With r²SCAN, we obtain for HfSnSe₄ (P2/m, #10) (remark: doubtful: it includes the strain energy of another functional's geometry) a formation energy of -0.9 eV per atom.